Calculated properties

- reaction Al(C2H5)(hfac)* → Al(hfac)* + C2H5* on Al/Cu-terminated η2-CuAl(001) (axes b < c < a), hfac: hexafluoroacetylacetonate: harmonic transition-state theory on RPBE//rev-vdW-DF2 log10 of the forward rate coefficient in s⁻¹ at 200 °C -5.5, log10 of the forward rate coefficient in s⁻¹ at 300 °C -2.3, log10 of the forward rate coefficient in s⁻¹ at 400 °C -0.1, lg(k_rev/s⁻¹) at 300 °C, site-normalised, unit coverages 2.9
- adsorbate-free Cu(111), N atom (bonded to 3 C and Al) of intact adsorbed AlH3(NEtMe2), θ = 1.14 nm⁻²: r2SCAN ΔSCF on r2SCAN+rVV10 geometries (remark: not checked against measurements; at best metastable, as a reacted form is lower) initial-state part of the N 1s shift (relative to N bonded to 3 C and Al in gaseous AlH3(NEtMe2), after adding the adsorbate-free surface's work function) 1.43 eV
- aqueous cleavage of the Si-O bond of Si(OSi(OH)3)F2-OSi(OH)3 (a cluster model of SiO2) by HF2⁻, 3 added explicit waters, c(etchant) = 1 mol/L, along the associative path: LC-ωPBE-D3(BJ)/SMD//B3LYP-D4 (remark: this method missed its lab check) effective activation Gibbs energy at 25 °C (maximum rise above the lowest preceding minimum, reactants included) 27.1 kJ mol⁻¹, log10 k (Eyring, per bond, k in s⁻¹, 25 °C, 1 M etchant) 8.0
- TiN(111), with a full layer of NH in the places of the next N, band of the N-H stretch of NH bonded to three Ti (7 modes per cell) at the reacting site before the step N-H* + MoO2Cl2 → N-MoO2Cl* + HCl, 0.9 nm² cell: rev-vdW-DF2 (remark: not checked against measurements; an idealized termination) IR intensity per cell with the field normal to the surface 0.1 km/mol
- clean (100) surface of germanium with p(2×2) ordering of buckled dimers, C atom (bonded to 2 H and C, and to Ge of the surface; one of 2 alike) of intact adsorbed C2H4, θ = 0.78 nm⁻²: r2SCAN ΔSCF on r2SCAN+rVV10 geometries EB(C 1s) (adsorbate-free surface E_vac = 0, calibrated to one experimental line) 288.55 eV
- H/Si(100)-(2×1) with H-Si-Si-H dimers, etch step H2O2(g) → H2O (near the surface, with no covalent bond to it) + O (on the site's neighbour Si and a further Si), with the surface's Si-Si parted (the first reaction of H2O2 near the C-Si back bond of (*Si)2(*SiH)CH; C in place of the reacting Si atom), simulation cell of 1.18 nm²: RPBE//r2SCAN+rVV10 (remark: r2SCAN+rVV10 missed its lab check on barriers; another bond may react more easily) barrier height ΔE‡ above the adsorbed pre-reaction complex 0.57 eV, saddle-point energy relative to the separated-reactant asymptote 0.65 eV, reverse barrier height 5.25 eV, overall Ea (max. rise from any state to a later state) 0.65 eV
- Al4Sb3As (space group P-43m), Sn on Al's site, an ordered alloy: r2SCAN+rVV10 unpaired electron number in the q = +1 state 0.0, unpaired electron number in the q = 0 state 1
- F-43m AlP with [Se_P] = 1.5×10²¹ cm⁻³ (6.25% of P sites), regularly spaced neutral dopants, constrained to the pristine r2SCAN cell, no SO coupling: LAK on r2SCAN geometries (remark: not checked against measurements) cell volume times rms matrix element of the dopant potential between conduction states separated by 1.15 Å⁻¹ and lying 0.00 eV from the band edge 66 eV Å³
- bare Mo(110), loss peak (mostly the umbrella of CH3 bonded to Mo and Si) in the infrared difference spectrum (after less before, reacting groups only, field normal to the surface, 20 cm-1 line width) of the step F* + SiMe3* → SiMe3F (earlier: SiMe3F dissociates at its bond to F), 1.1 nm² cell: r2SCAN+rVV10 (remark: such values missed their lab check in r2SCAN+rVV10; the product may have lower forms) ν̃_harm 1342 cm-1
- HfZrO4 (space group Pc), complex formed by hafnium-site silicon and hafnium-site tungsten (Si_Hf–W_Hf), polar orthorhombic phase, Hf and Zr in alternate (001) planes, charge 0, spin 1, about C1 symmetry, nucleus: Zr with 7 O at 2.06 to 2.26 Å, 3.35 Å from the atom with the most spin: HSE06 (remark: hardly checked against measurements for such a metal; the isotropic part is numerically unsure by about 3 MHz; the isotropic part lacks core polarization) ⁹¹Zr isotropic hyperfine coupling constant -8.64 MHz
- alpha-Al2O3, complex formed by aluminum-site hafnium and aluminum-site silicon (Hf_Al–Si_Al), charge -1, spin 1/2, about C3 symmetry, nucleus: Al with 6 O at 1.78 to 1.99 Å, 3.0 Å from the atom with the most spin, mean of 3 alike: HSE06 (remark: this charge is never the stable one) e²qQ/h of ²⁷Al -5.57 MHz, η 0.50, atomic spin population (Voronoi partitioning) 0.003 electrons, integrated s spin density inside the atomic PAW sphere 0.001 electrons, spin-up minus spin-down p occupation in the atom's PAW sphere 0.001 electrons
- ZrC (space group Fm-3m), dissolved Os, rich limits set by the pure elements or spontaneous vacancies, ignoring other compounds: optB86b-vdW on r2SCAN geometries (remark: the same calculation in r2SCAN missed its lab check) equilibrium Ea for C-vacancy-assisted diffusion from the ground-state site, Zr-rich 4.18 eV, activation energy for C-vacancy-mediated diffusion at equilibrium under C-rich conditions, referenced to the most stable site 7.74 eV
- (001)-oriented monoclinic ZrO2 after surface hydroxylation (7.5 × 10¹⁴ OH/cm² in bridging sites), Zr atom (in C9H17N2Zr; bonded to 2 N and 5 C, and to 3 O of the surface) of the adsorbed product of the step O-H* + ZrCp(NMe2)3 → O-Zr(C5H5)(NMe2)2* + HNMe2, θ = 0.93 nm⁻²: PBEsol ΔSCF on r2SCAN+rVV10 geometries (remark: its lab check passed, but had no case like this; the product may have lower forms; less sure for a transition metal in a compound) Zr 3d5/2 binding energy shift relative to the substrate peak -0.53 eV
- amorphous SiO2 with 2.1 OSiMe3 and 2.1 OH per nm², recoil ejection of Si(CH3)3 from the surface, kick along the outward normal to the group Si(CH3)3 as a whole, which has 1 Si-O bond to the surface and whose Si lies 2.09 Å below the highest atom, 1.45 nm² cell at 0 K: r²SCAN (remark: not checked against measurements; a learned potential made the glass) rigid separation energy of neutral Si(CH3)3 from the surface (no atoms relaxed) 6.07 eV
- bare Co(0001) substrate, ordered monolayer of the carboxylic acid C11H5F17O2 (R-COOH → RCOO* + ½ H2, R = 1H,1H,2H,2H-perfluorodecyl), grafting density 3.17 molecules/nm², 1 per simulation cell: r2SCAN+rVV10 on rev-vdW-DF2 geometries (remark: not checked against measurements) ΔE_rxn per molecule (vs uncoated surface + gas, negative if favourable) -1.86 eV, WF of the uncoated surface 5.11 eV
- single interstitial Zn atom in a-W39Si23N38, inserted into the largest voids, then relaxed, average over sites: RPBE on r2SCAN geometries (remark: not checked against measurements; a learned potential made the glass; an estimate, as the glass settled further at some sites; the glass settled further at some sites) solution energy with bulk zinc as the reference state 0.42 eV
- MgZnO2 (space group Pmc21), zinc-site ruthenium (Ru_Zn), chemically ordered alloy, elemental reservoirs (Δμi = 0 for all species): r2SCAN with HSE06 band edges (remark: not checked against measurements) defect formation energy at mid-gap 3.50 eV, stable charge state q at midgap EF 2 e
- loss of one H atom from adsorbed CHCHCCH(O)CH2CH2CC to the Rh(100) surface, leaving CHCHCCH(O)CH2CHCC* and H*: optB88-vdW//rev-vdW-DF2 (remark: not checked against measurements) ΔE_rxn (species adsorbed separately) 0.59 eV
- A-La2O3, complex formed by lanthanum-site germanium and lanthanum-site silicon (Ge_La–Si_La), charge 0, atom: O with 1 Si at 1.64 Å and 3 La at 2.53 to 3.26 Å, 1.6 Å from the defect: r²SCAN net Bader charge on O in the ground state -1.56 e, change in O Bader charge relative to the perfect crystal -0.19 e
- Ni occupying Ti sites at the (131) twin plane in C54 TiSi2, coverage of 2.74 solute atoms per nm², with c the longest axis and a the shortest: PBEsol + Landauer transport (remark: the same calculation in r2SCAN missed its lab check on pure metals' clean boundaries; may not be converged) solute contribution to the specific grain boundary resistance 0.38 fΩ m², RA 2.30 fΩ m², mean reflection coefficient for electrons 58.9 %, Landauer conductance divided by cross-sectional area 0.2561 ×10¹⁵ S/m²
- adsorbate-free Ru(0001), band of the Ru-W stretch of W bonded to four F and three Ru (mixed with the Ru-F stretch of F bonded to Ru and W; one mode per cell) at the reacting site after the step WF5* → WF4* + F* (earlier: WF6 dissociates at its bond to F), in-plane cell area of 1.0 nm²: r2SCAN+rVV10 (remark: the product may have lower forms) mean bond distance of the stretching bonds 2.296 Å, interatomic force constant along the bond axis, from the Cartesian Hessian 14.9 eV/Å², fraction of the band's vibrational character from the assigned motion 41 %
- the reaction SiH2I2* → SiHI2* + H* on Co/Si-terminated CoSi(100) precovered with 3.4 CO per nm², 1.17 nm² cell: r2SCAN+rVV10//rev-vdW-DF2 (remark: the same calculation in rev-vdW-DF2 missed its lab check on clean surfaces' barriers; the slab's lower magnetic state isn't used; the clean surface's value is doubtful) ΔΔE_TS (covered − clean, each vs. gas phase) -0.34 eV
- SnCl4 + HN(CH3)2 → Sn(N(CH3)2)Cl3 + HCl (protonolysis, gas phase): transition-state theory with Eckart tunneling on ωB97M-V//ωB97X-D3(BJ) (remark: this method missed its lab check on rates) log10 of the high-pressure-limit rate constant (cm³ molecule⁻¹ s⁻¹) at 100 °C -19.8, log10 of the high-pressure-limit rate constant (cm³ molecule⁻¹ s⁻¹) at 200 °C -18.6, log10 of the high-pressure-limit rate constant (cm³ molecule⁻¹ s⁻¹) at 300 °C -17.9, log10 of the high-pressure-limit rate constant (cm³ molecule⁻¹ s⁻¹) at 400 °C -17.4
- amorphous Ga-Zn-O with Ga:Zn = 1:2, Ga atom (neighbours O at 1.82, 1.83, 1.85 and 1.85 Å; nearest metal Zn at 2.74 Å; 4.88 Å from the defect) at an O vacancy holding one H (charge 0; as H on metal; the missing O was bonded to 2 Ga and 1 Zn; nearest metals Zn at 1.6 Å, Ga at 1.9 Å, Ga at 2.1 Å, Zn at 3.1 Å and Zn at 3.5 Å): HSE06 on r2SCAN geometries (remark: not checked against measurements; a learned potential made the glass; this method's Ga and In couplings were 30 to 70% too small in two measured radicals; the isotropic part lacks core polarization; this form is never the stable one in HSE06) isotropic component of the ⁶⁹Ga hyperfine coupling tensor 45.9 MHz, smallest-magnitude principal value of the ⁶⁹Ga hyperfine tensor 41.9 MHz, ⁶⁹Ga hyperfine tensor eigenvalue of second-largest magnitude 42.2 MHz, principal value of A(⁶⁹Ga) with the largest magnitude 53.6 MHz